First-principles data

| formula | symmetry | system | theory | remark | result |
|---|---|---|---|---|---|
| Si2N2O | Cmc21 | interstitial H, in the lowest form on its migration path | GGA-PBEsol | a rival form or path lies close; not checked against measurements | lowest diagonal component of the elastic dipole tensor in its principal axes, for charge state -1 and a Fermi level at the valence band edge (positive if it swells the crystal) 0.1 eV; elastic dipole tensor, middle principal component, q = -1, E$_{F}$ at VBM, positive if the defect expands the lattice 4.4 eV; largest elastic dipole eigenvalue at charge -1, Fermi energy at the valence-band maximum (positive if the lattice expands) 10.6 eV |
| wurtzite AlN with B on 12.5% of the cation sites and Y on 12.5% of the cation sites | - | stress-free, one quasi-random Al36B6Y6N48 cell, uniform polarization reversal through the layered hexagonal structure | GGA-PBEsol | not checked against measurements | ΔE$_{sw}$ (switching barrier) 241.5 meV per formula unit; E$_{reversed}$ − E$_{initial}$ (dopants fixed in place) -14.3 meV per formula unit |
| 0.5 ML O(3-fold hollow)/Mo(110)-(2×1) | - | surface Mo atom (bonded to 2 O and 10 Mo, and to C of the adsorbate; 1.1 Å below the adsorbate-free surface's top heavy atom; one of 2 alike) beside intact adsorbed tricarbonyl(2,3-dimethylbutadiene)ruthenium, coverage = 0.89/nm2 | r²SCAN on r²SCAN+rVV10 geometries | at best metastable, as a reacted form is lower | ground-state q$_{Bader}$(Mo) 0.72 e; Bader charge on Mo in the core-hole state, including the charge of the hole 0.25 e; peak-to-peak variation of the initial-state molybdenum 3d5/2 shift among like atoms 0.05 eV |
| hydroxylated monoclinic HfO2(-111), with 2.3 terminal OH and 2.3 bridging OH per nm² | - | surface Hf atom (bonded to 6 O, and to O of the adsorbate; 1.8 Å below the adsorbate-free surface's top heavy atom; one of 2 alike) beside reacted acetic acid (split into C2H3O2 (on Hf) and H (on O)), coverage 0.76 per nm² | r²SCAN ΔSCF on r²SCAN+rVV10 geometries | its lab check passed, but had no case like this; its calibration, in a metal, may not carry over; other products may be lower; less sure for a transition metal in a compound | Hf 4f7/2 BE (vs. E$_{vac}$ of the adsorbate-free surface, one-point calibration to experiment) 21.45 eV |
| rutile TiO2 with 2 Al for Ti and 1 O vacancy in 16 formula units | - | lowest arrangement found, (110) film at -1% biaxial strain, space group Fmm2, the ideal rutile cell's axes a ≤ b | r²SCAN+rVV10 | not checked against measurements; the rutile cell can't hold a distortion that may lower it; for one orientation of the dopants | lattice constant a 4.561 Å; b 4.561 Å; lattice constant c 2.911 Å; cell volume per formula unit 30.26 Å^3; maximum absolute deviation of the lattice angles α, β, γ from 90° 2.0 ° |
| AlH2(N(CH3)3) adsorbed on Al/Ir-terminated IrAl(110) | - | - | RPBE//rev-vdW-DF2 | the same calculation in rev-vdW-DF2 missed its lab check; a bond is so stretched that an adsorbate may be little more than its pieces; some starts fell apart, so it may be short-lived | ΔE$_{f}$ [Al(s), CH$_{4}$(g), NH$_{3}$(g), H$_{2}$(g) reference] 0.98 eV |
| Cl in place of one Rh atom 4.3 Å below the Rh(111) surface | - | - | RPBE on rescaled rev-vdW-DF2 geometries | the same calculation in rev-vdW-DF2 missed its lab check on pure metals | E$_{sub}$ (Cl from HCl(g) − ½H$_{2}$(g), Rh to Rh(s)) 3.97 eV |
| amorphous InGaZnO4 | - | O atom (bonded to 3 In and 1 Zn; 2.63 Å from the defect) at an O vacancy holding one H (charge +1; as H on metal; the missing O was bonded to 3 In and 1 Zn; nearest metals Zn at 1.8 Å, In at 2.2 Å, In at 2.3 Å, In at 2.5 Å and Zn at 3.0 Å) | HSE06 on r²SCAN geometries | such values missed their lab check; a learned potential made the glass | nuclear quadrupole coupling constant C_Q of ¹⁷O 1.90 MHz |